First-principles data

With GFN1-xTB (tight binding), we obtain for ordered In$_{0.5}$Ga$_{0.5}$P (P3m1) (uniaxial strain ∥ [1$\bar{1}$00]: -3%) a strain-induced change in total energy of 5.693 meV/atom and an axial stress under uniaxial loading (tensile positive) of -2.536 GPa. With SevenNet-l3i5 (machine-learned potential), we obtain for MoNTi (I4$_{1}$md) (-1.6% equibiaxial strain in (001)) a strain-induced change in total energy of 9.666 meV/atom and a mean in-plane stress σ$_{∥}$ (positive = tensile) of -8.308 GPa. Calculations on CeNi$_{4}$Zr (F$\bar{4}$3m) (uniaxial strain ∥ [111]: +3%) with SevenNet-0 (machine-learned potential) yield a strain-induced change in total energy of 4.018 meV/atom and an axial stress under uniaxial loading (tensile positive) of 2.941 GPa. With r²SCAN, we obtain for a 2D slab of molybdic anhydride (ε$_{biax}$ = +1% in plane) a strain-induced change in total energy of 1.449 meV/atom and an average in-plane stress (tensile positive) of 1.522 N/m. Calculations on ordered Mg$_{0.75}$Cd$_{0.25}$Te (P$\bar{4}$3m) ([001]–[110] shear strain: +2.25%) with GGA-PBE yield a strain-induced change in total energy of 0.967 meV/atom and a shear stress σ$_{s}$ of 0.396 GPa. Calculations on AgCo$_{2}$Ni (P3m1) (uniaxial strain ∥ [0001]: -1%) with PET-OMat-S (machine-learned potential) yield a strain-induced change in total energy of 0.893 meV/atom and an axial stress under uniaxial loading (tensile positive) of -2.252 GPa. Calculations on Ga$_{5}$InN$_{6}$ (Cm) (uniaxial strain ∥ [100]: +2%) with MACE-MPA-0 (machine-learned potential) yield a strain-induced change in total energy of 3.468 meV/atom and an axial stress under uniaxial loading (tensile positive) of 4.542 GPa. With PET-OMat-S (machine-learned potential), we obtain for In3GaP4 (Cm) (-0.75% biaxial strain in the (001) plane) a strain-induced change in total energy of 1.006 meV/atom and a mean in-plane stress σ$_{∥}$ (positive = tensile) of -0.867 GPa. Calculations on MnFe2Ni3 (C2/m) (-1.5% biaxial strain in the (100) plane) with MEAM (force field) yield a strain-induced change in total energy of 4.113 meV/atom and a mean in-plane stress σ$_{∥}$ (positive = tensile) of -3.814 GPa. With SevenNet-l3i5 (machine-learned potential), we obtain for EuPbS$_{2}$ (R$\bar{3}$m) ((0001) biaxial strain, ε$_{∥}$ = -4.5%, ε$_{⊥}$ = 0) a strain-induced change in total energy of 43.26 meV/atom and a mean in-plane stress σ$_{∥}$ (positive = tensile) of -6.387 GPa. With GGA-PBEsol, we obtain for low cristobalite (silicon(IV) oxide) (-0.75% equibiaxial strain in (001)) a strain-induced change in total energy of 0.591 meV/atom and a mean in-plane stress σ$_{∥}$ (positive = tensile) of -0.379 GPa. Calculations on hafnium(IV) silicate (Cmmm) (-2% equibiaxial strain in (001)) with PET-OMAD-S (machine-learned potential) yield a strain-induced change in total energy of 12.38 meV/atom and a mean in-plane stress σ$_{∥}$ (positive = tensile) of -10.03 GPa. With MACE-MPA-0 (machine-learned potential), we obtain for AgCu$_{5}$Sn$_{2}$ (Pm) (+3% equibiaxial strain in (100)) a strain-induced change in total energy of 10.40 meV/atom and a mean in-plane stress σ$_{∥}$ (positive = tensile) of 3.522 GPa. Calculations on KNbO3 (P4mm) (+2.25% biaxial strain in the (001) plane) with DFT-LDA yield a strain-induced change in total energy of 15.83 meV/atom and a mean in-plane stress σ$_{∥}$ (positive = tensile) of 9.203 GPa. Calculations on a 2D slab of PtS$_{4}$Se$_{2}$Sn$_{2}$ (ε$_{biax}$ = -0.8% in plane) with GGA-PBEsol yield a strain-induced change in total energy of 1.435 meV/atom and an average in-plane stress (tensile positive) of -0.751 N/m. Calculations on CuAu-I Ga$_{0.5}$Al$_{0.5}$As (-2% equibiaxial strain in (001)) with GGA-PBEsol yield a strain-induced change in total energy of 6.640 meV/atom and a mean in-plane stress σ$_{∥}$ (positive = tensile) of -2.359 GPa. Calculations on InGaTe2 (I222) (+2% uniaxial strain along [100]) with PET-OMat-S (machine-learned potential) yield a strain-induced change in total energy of 1.659 meV/atom and an axial stress under uniaxial loading (tensile positive) of 0.845 GPa. Calculations on zinc monoselenide (P4/nmm) (-3% equibiaxial strain in (001)) with PBEsol+D3(BJ)-ATM yield a strain-induced change in total energy of 9.846 meV/atom and a mean in-plane stress σ$_{∥}$ (positive = tensile) of -2.719 GPa. Calculations on ordered Hf$_{0.5}$Ti$_{0.5}$O$_{2}$ (I$\bar{4}$m2) ([001] axis strained by +3%, remaining dimensions unchanged) with MACE-MPA-0 (machine-learned potential) yield a strain-induced change in total energy of 7.374 meV/atom and an axial stress under uniaxial loading (tensile positive) of 5.910 GPa. Calculations on α-trigermanium tetranitride (uniaxial strain ∥ [0001]: +1.2%) with GGA-PBEsol yield a strain-induced change in total energy of 1.412 meV/atom and an axial stress under uniaxial loading (tensile positive) of 3.131 GPa. With PET-OMat-S+D3(BJ) (machine-learned potential), we obtain for ordered In$_{0.5}$Ga$_{0.5}$P$_{0.75}$As$_{0.25}$ (R3m) ((0001) biaxial strain, ε$_{∥}$ = +3%, ε$_{⊥}$ = 0) a strain-induced change in total energy of 19.24 meV/atom and a mean in-plane stress σ$_{∥}$ (positive = tensile) of 4.122 GPa. With PET-OMAD-S (machine-learned potential), we obtain for ordered LiCd$_{0.5}$Zn$_{0.5}$P (R3m) (+1% equibiaxial strain in (0001)) a strain-induced change in total energy of 1.427 meV/atom and a mean in-plane stress σ$_{∥}$ (positive = tensile) of 1.329 GPa. With GGA-PBEsol, we obtain for full-Heusler AlFe$_{2}$Nb (Fm$\bar{3}$m) (+0.75% equibiaxial strain in (001)) a strain-induced change in total energy of 1.759 meV/atom and a mean in-plane stress σ$_{∥}$ (positive = tensile) of 3.360 GPa. With MACE-MPA-0+D3(BJ) (machine-learned potential), we obtain for Hg3AsSe4I (P63mc) (+1.12% shear strain between [1-100] and [11-20]) a strain-induced change in total energy of 0.179 meV/atom and a shear stress σ$_{s}$ of 0.174 GPa. Calculations on InGaAs2 (Cm) (-1% biaxial strain in the (001) plane) with GGA-PBEsol yield a strain-induced change in total energy of 2.096 meV/atom and a mean in-plane stress σ$_{∥}$ (positive = tensile) of -1.276 GPa. With PET-OMat-S (machine-learned potential), we obtain for hexagonal close-packed zirconium (+1.5% equibiaxial strain in (10$\bar{1}$0)) a strain-induced change in total energy of 4.034 meV/atom and a mean in-plane stress σ$_{∥}$ (positive = tensile) of 1.896 GPa. Calculations on a 2D slab of ordered Hf$_{0.5}$Ti$_{0.5}$S$_{3}$ (ε$_{biax}$ = +1% in plane) with PET-MAD-S 1.6 (machine-learned potential) yield a strain-induced change in total energy of 1.658 meV/atom and an average in-plane stress (tensile positive) of 1.165 N/m. With PET-OMat-S (machine-learned potential), we obtain for ordered Nb$_{0.75}$Ta$_{0.25}$O$_{2}$ (C222) (+1% equibiaxial strain in (100)) a strain-induced change in total energy of 1.539 meV/atom and a mean in-plane stress σ$_{∥}$ (positive = tensile) of 1.895 GPa. Calculations on ordered W$_{0.5}$Mo$_{0.5}$Si$_{2}$ (Cmme) (+1% equibiaxial strain in (010)) with CHGNet 0.3.0 (machine-learned potential) yield a strain-induced change in total energy of 1.399 meV/atom and a mean in-plane stress σ$_{∥}$ (positive = tensile) of 1.714 GPa. With PET-MAD-S 1.6 (machine-learned potential), we obtain for PbS$_{2}$Sn (Cm) ((010) biaxial strain, ε$_{∥}$ = -4.5%, ε$_{⊥}$ = 0) a strain-induced change in total energy of 40.93 meV/atom and a mean in-plane stress σ$_{∥}$ (positive = tensile) of -6.456 GPa. Calculations on ordered Ga$_{0.5}$Al$_{0.5}$As$_{0.25}$P$_{0.75}$ (Fmm2) ([010] axis strained by +2%, remaining dimensions unchanged) with SevenNet-l3i5 (machine-learned potential) yield a strain-induced change in total energy of 3.488 meV/atom and an axial stress under uniaxial loading (tensile positive) of 2.569 GPa. Calculations on a 2D slab of arsenious sulfide (+2% in-plane uniaxial strain perpendicular to the shortest lattice vector) with PET-MAD-S 1.6 (machine-learned potential) yield a strain-induced change in total energy of 0.647 meV/atom and a uniaxial stress (tension positive) of 0.193 N/m.